Simulation summary

When HfO2 (phase not stated) is measured, the electron affinity is 2.5 eV. The (001) surface plane of anatase HfO2 (t_film = 10.6 Å) was studied in HSE06, where its electron affinity equals 1.83 eV.
Within HSE06+D3(BJ)-ATM, the (11-20) surface plane of rhombohedral LaY4N5 in R-3m, rhombohedral (t_film = 7.0 Å) is found to have an electron affinity of 1.47 eV.
The (001) surface plane of scheelite-type PbMoO4 (t_film = 12.3 Å) was studied in PBE, where its electron affinity equals 4.40 eV.
The (11-20) surface plane of trigonal MgCdSSe in P3m1, trigonal (t_film = 12.5 Å) was studied in revPBE, where its electron affinity equals 3.78 eV.